Simulation summary

At the DFT (r2SCAN) level, rhenium substituting for zirconium in ordered Hf0.5Zr0.5O2 in P-1 (an ordered alloy) shows a nearest-neighbour distance d_NN of Re (neighbour: O), charge +3 of 1.84 Å, a Re displacement from the ideal lattice site, charge state +3 of 0.03 Å, a nearest-neighbour distance d_NN of Re (neighbour: O), charge -1 of 2.01 Å, a Re displacement from the ideal lattice site, charge state -1 of 0.36 Å, a nearest-neighbour distance d_NN of Re (neighbour: O), charge -2 of 2.02 Å and a Re displacement from the ideal lattice site, charge state -2 of 0.42 Å.